Computed values

| compound | space group | case | method | remark | result | measured |
|---|---|---|---|---|---|---|
| MoNb5Ti2 | I4/mmm, No. 139 | tungsten-on-niobium substitution (WNb) (14-fold site), substitution level 1/20 | LDA | - | electronic density of states near the Fermi level (within about 0.4 eV) 1.449 states/eV per atom | - |
| YZnPS | R-3m | - | PET-OMAD-S (machine-learned potential) | doubtful: it includes the strain energy of another functional's geometry | formation energy from the elements -1.2 eV per atom | - |
| RhIrBaB2(100) slab | I-4m2, No. 119 | slab thickness = 7.8 Å | HSE12s | doubtful: it includes the strain energy of another functional's geometry | surface energy γ 1.6 J m⁻² | - |
| ZrSc3 | - | (0001) film, about 8 Å thick, with hafnium in place of the outermost scandium | MGGAC | - | work function Φ 4.5 eV | - |
| Co2Na5S4Br | I4mm, No. 107 | neutral sodium vacancy (VNa) (14-fold site), calculated in a cell of 36 atoms | HSE06 | doubtful | computed largest spacing between adjacent energy levels near the Fermi level 1.637 eV | - |
| Sn3Ni2 | - | (0001) film, about 11 Å thick, with cobalt in place of the outermost nickel | HSE06 | - | electronic density of states near the Fermi level (within about 0.2 eV) 0.434 states/eV per atom; electron spin polarization in an energy window around E_F 0.29 %; maximum local spin moment 1.918 Bohr magnetons | - |
| PtSe2 | - | sheet | HSE06 | - | E_vac − E_CBM 4.2 eV | - |
| ordered Cd0.5Hg0.5S | I-42d, No. 122 | neutral cadmium-on-mercury antisite defect (CdHg), relative to the pure elements, supercell of 32 atoms | PBEsol | - | defect formation enthalpy ΔH_f -0.9 eV | - |
| thortveitite-type Mn2As2O7 | - | - | LDA | not the ground state | maximum local spin moment 4.735 Bohr magnetons | - |
| Ca2ZnNAs | P21/m | (100) surface, 6.3 Å film | PBEsol+D3 | doubtful: it includes the strain energy of another functional's geometry | surface energy γ 1.0 J m⁻² | - |
| Al6Cu3NiCo2 | P1, No. 1 | - | PBEsol | - | electronic density of states near the Fermi level (within about 0.4 eV) 0.369 states/eV per atom; maximum local spin moment 0.000 Bohr magnetons; electron spin polarization in an energy window around E_F -0.61 % | - |
| Fe3Ge | Fm-3m | Si substituting for Ge, 1 in 8 | PBEsol | - | electronic density of states near the Fermi level (within about 0.4 eV) 0.882 states/eV per atom; electron spin polarization in an energy window around E_F 2.84 %; maximum local spin moment 2.597 Bohr magnetons | - |
| NiPt2Co | I4/mmm, No. 139 | - | EAM (force field) | - | B_0 223 GPa | - |
| ordered In0.5Ga0.5Bi | C2/m, No. 12 | - | HSE06 | - | electronic density of states near the Fermi level (within about 0.2 eV) 0.381 states/eV per atom | - |
| V3Ga2N | P4132 | B substituting for N, 1 in 4 | PBEsol | - | electronic density of states near the Fermi level (within about 0.4 eV) 0.589 states/eV per atom | - |
| ordered WS1.5Te0.5 | C2/m, No. 12 | sheet, number of layers: 2 | r2SCAN-L | - | electron band mass 0.46 m₀ | - |
| Al3NiPtRu(110) slab | P4mm, No. 99 | slab thickness = 8.6 Å | r²SCAN | - | computed bandgap energy 0.0 eV | - |
| ZnCd5S5Te | Cm, No. 8 | indium-on-cadmium substitution (InCd) (site 2 of 5), with 20% indium | r²SCAN | - | a 15.38 angstrom; unit-cell edge length b 4.305 angstrom; lattice parameter c 10.01 angstrom; avg. dopant–NN distance (4 neighbors) 2.669 angstrom; atomic volume change ΔΩ/Ω_0 2.945 % | - |
| α-Nb2C | Pnma, No. 62 | boron-on-carbon substitution (BC), substitution level 1/8 | r²SCAN | - | substitutional energy 1.0 eV | - |
| PdV(100) slab | Pnma, No. 62 | slab thickness = 4.6 Å | PBEsol | - | work function Φ 4.7 eV | - |
| ZnTiSc2N | P2/m, No. 10 | indium-on-zinc substitution (InZn), substitution level 1/6 | WC | doubtful: it includes the strain energy of another functional's geometry | substitutional energy -0.7 eV | - |
| CuPdSc2 | Fm-3m, No. 225 | neutral palladium vacancy (VPd), calculated in a cell of 32 atoms | PBEsol | - | electronic density of states near the Fermi level (within about 0.4 eV) 0.803 states/eV per atom | - |
| D022 Al3V(100) slab | I4/mmm, No. 139 | slab thickness = 5.6 Å | LDA | - | electronic density of states near the Fermi level (within about 0.2 eV) 0.698 states/eV per atom; electron spin polarization in an energy window around E_F -12.81 %; maximum local spin moment 0.557 Bohr magnetons | - |
| AuPtRhTi(100) slab | I-4m2, No. 119 | slab thickness = 9.9 Å | r2SCAN+SOC | doubtful: it includes the strain energy of another functional's geometry | surface energy γ 2.2 J m⁻² | - |
| Au2BaP4 | Fddd, No. 70 | - | B3LYP | - | computed largest spacing between adjacent energy levels near the Fermi level 1.156 eV; computed energy gap between occupied and unoccupied states 1.156 eV | - |
| Te4O9 | R-3, No. 148 | hafnium-on-tellurium substitution (HfTe) (6-fold site), substitution level 1/16 | rVV10 | - | total spin moment per cell 2 Bohr magnetons; maximum local spin moment 0.129 Bohr magnetons | - |
| NbIrB3 | Cmcm | - | PBEsol | - | volume 9 Å³ per atom | - |
| Fe4Mn | I4/mmm, No. 139 | - | LDA | - | magnetization M 1.8 μB/atom | - |
| CuAsTe3 | Cmc21 | (010) surface, 9.3 Å film | MACE-MPA-0 (machine-learned potential) | - | surface energy γ 0.2 J m⁻² | - |
| ZnNi6Ta | P-6m2, No. 187 | gold-on-zinc substitution (AuZn), substitution level 1/6 | r²SCAN | - | electronic density of states near the Fermi level (within about 0.4 eV) 0.813 states/eV per atom | - |
| NbIr | P4/mmm | (101) surface, 4.6 Å film | HSE06 | - | computed bandgap energy 0.0 eV | bulk NbIr (phase not stated): band gap = 0 eV (a metal, no gap) |
| TiMgF6 | Fm-3m, No. 225 | copper-on-magnesium substitution (CuMg), substitution level 1/8 | r²SCAN | - | a 7.692 angstrom; avg. dopant–NN distance (6 neighbors) 1.987 angstrom; atomic volume change ΔΩ/Ω_0 0.188 % | - |